Simulation summary

At the PET-MAD-S 1.6 (machine-learned potential) level, the Hf-Li compound HfLi₂ [P6/mmm] (remark: without LO-TO splitting) shows a highest zone-center phonon of 406 cm⁻¹.